| crystal | case | functional | remark | molecular adsorption energy (negative if bound) [eV] |
|---|---|---|---|---|
| methyl-functionalized amorphous SiO2 (model of SiOCH) with 2.8 Si-CH3/nm² and 1.4 OH/nm² | 1-hexyne adsorbed, 1.45 nm² of surface per supercell | r2SCAN+rVV10 | not checked against measurements; one patch of a glass that a learned potential made; the slab may have a lower form | -0.77 |